Calculated properties

Within r²SCAN+rVV10, bis(tert-butylimido)bis(dimethylamido)molybdenum adsorbed on a full inhibitor layer of acetic acid (bound by AcOH + NH2* → C2H3O2* + NH3; 4.3 per nm²) on a-Si3N4 with 4.3 NH2/nm² and 4.3 NH/nm² (A = 1.16 nm² per cell) (remark: not checked against measurements; crowded by its periodic images; one patch of a glass that a learned potential made; the slab has a lower form) is found to have an adsorption energy of the intact molecule, negative when bound of -0.95 eV.
HfCl4 adsorbed on a full inhibitor layer of 3-hexyne (bound by hexyne → C6H9* + ½ H2; 2.8 per nm²), less one molecule per cell, on bare TiN(100) (1.78 nm² cell) was studied in rev-vdW-DF2//r²SCAN+rVV10 (remark: not checked against measurements; its electronic state is in doubt), where its adsorption energy of the intact molecule, negative when bound equals -1.63 eV.
HfCl4 adsorbed on a full inhibitor layer of (dimethylamino)trimethylsilane (bound by SiMe3(NMe2) → SiC5H14N* + ½ H2; 2.0 per nm²), less one molecule per cell, on clean Mo(110) (A = 1.54 nm² per cell) was studied in rev-vdW-DF2//r²SCAN+rVV10 (remark: not checked against measurements), where its adsorption energy of the intact molecule, negative when bound equals -3.08 eV.
Within HSE06-D3(BJ)//r²SCAN+rVV10, bis(2,4-dimethylpentadienyl)ruthenium adsorbed on a full inhibitor layer of bis(dimethylamino)dimethylsilane (bound by SiMe2(NMe2)2 + H* → SiC4H12N* + C2H7N; 2.1 per nm²) on amorphous SiO2 surface bearing 4.1 OH groups per nm² (A = 1.45 nm² per cell) (remark: not checked against measurements; one patch of a glass that a learned potential made; the slab has a lower form) is found to have an adsorption energy of the intact molecule, negative when bound of -0.92 eV.
Within HSE06-D3(BJ)//r²SCAN+rVV10, dichlorobis(cyclopentadienyl)hafnium adsorbed on amorphous HfO2 surface bearing 6.7 OH groups per nm² (A = 1.19 nm² per cell) (remark: not checked against measurements; one patch of a glass that a learned potential made) is found to have an adsorption energy of the intact molecule, negative when bound of -1.70 eV.
Within rev-vdW-DF2//r²SCAN+rVV10, (cyclopentadienyl)tris(dimethylamido)hafnium adsorbed on a full inhibitor layer of iodoethane (bound by EtI → C2H5* + I*; 2.7 per nm²), less one molecule per cell, on clean Cu(111) (A = 1.48 nm² per cell) (remark: not checked against measurements) is found to have an adsorption energy of the intact molecule, negative when bound of -0.95 eV.
Within HSE06-D3(BJ)//r²SCAN+rVV10, HfCl4 adsorbed on amorphous Al2O3 surface bearing 7.2 OH groups per nm² (A = 1.11 nm² per cell) (remark: not checked against measurements; includes a surface proton's move; one patch of a glass that a learned potential made; the slab has a lower form) is found to have an adsorption energy of the intact molecule, negative when bound of -2.77 eV.
Butanethiol adsorbed on W(110) with a (2×1) overlayer of 0.5 ML O in threefold hollow sites (A = 1.13 nm² per cell) was studied in RPBE//r²SCAN+rVV10 (remark: not checked against measurements), where its adsorption energy of the intact molecule, negative when bound equals 0.03 eV.
Bis(ethylcyclopentadienyl)ruthenium adsorbed on a full inhibitor layer of bis(dimethylamino)dimethylsilane (bound by SiMe2(NMe2)2 + H* → SiC4H12N* + C2H7N; 3.1 per nm²) on amorphous Ta2O5 surface bearing 4.7 OH groups per nm² (A = 1.27 nm² per cell) was studied in r²SCAN+rVV10 (remark: not checked against measurements; one patch of a glass that a learned potential made; the slab has a lower form), where its adsorption energy of the intact molecule, negative when bound equals -0.64 eV.
Aniline adsorbed on clean Ru(10-10) (A = 0.92 nm² per cell) was studied in RPBE//r²SCAN+rVV10 (remark: not checked against measurements; its electronic state is in doubt; r2SCAN+rVV10's magnetism here may be an artefact), where its adsorption energy of the intact molecule, negative when bound equals -0.76 eV.
Mo(CO)6 adsorbed on hydroxylated m-ZrO2(-111) surface (4.5 bridging OH/nm²) (A = 1.33 nm² per cell) was studied in ωB97M-V//r²SCAN+rVV10 (remark: not checked against measurements), where its adsorption energy of the intact molecule, negative when bound equals -0.76 eV.
Dicarbonyl(methylcyclopentadienyl)(nitrosyl)molybdenum adsorbed on amorphous TiO2 surface bearing 4.1 OH groups per nm² (A = 1.46 nm² per cell) was studied in ωB97M-V//r²SCAN+rVV10 (remark: not checked against measurements; one patch of a glass that a learned potential made), where its adsorption energy of the intact molecule, negative when bound equals -1.14 eV.